{"compound": "GaN", "system": "zinc-for-gallium substitution paired with a manganese-for-gallium substitution, charge 0, spin 3/2, about Cs symmetry, nucleus: Ga with 4 N at 1.93 to 1.97 Å, 3.17 Å from the atom with the most spin, mean of 2 alike", "method": "HSE06", "remark": "the isotropic part lacks core polarization", "⁶⁹Ga isotropic hyperfine coupling [MHz]": 31.0, "axial hyperfine coupling constant b of ⁶⁹Ga (with A∥ = a + 2b) [MHz]": 1.77}
{"compound": "β-Ga2O3", "system": "zinc-for-gallium substitution paired with a fluorine-for-oxygen substitution, charge +1, spin 1/2, on the Ga site with 4 O at a mean 1.84 Å and the O site with 3 Ga at a mean 1.91 Å, about C1 symmetry, nucleus: Ga with 4 O at 1.82 to 1.90 Å, 1.9 Å from the atom with the most spin", "method": "r²SCAN on HSE06 geometries", "remark": "the isotropic part lacks core polarization; in a test radical the isotropic part was over 25% off the all-electron value", "⁶⁹Ga isotropic hyperfine coupling [MHz]": -61.6, "axial hyperfine coupling constant b of ⁶⁹Ga (with A∥ = a + 2b) [MHz]": -1.21}
{"compound": "zinc-blende GaAs", "space_group": "F-43m", "system": "Na on Ga's site, charge -1, spin 1/2, about C3v symmetry, nucleus: Ga with 4 As at 2.45 to 2.46 Å, 4.2 Å from the atom with the most spin, mean of 3 alike", "method": "r²SCAN on HSE06 geometries", "remark": "the isotropic part lacks core polarization; in a test radical the isotropic part was over 25% off the all-electron value", "⁶⁹Ga isotropic hyperfine coupling [MHz]": -6.25, "axial hyperfine coupling constant b of ⁶⁹Ga (with A∥ = a + 2b) [MHz]": -0.47}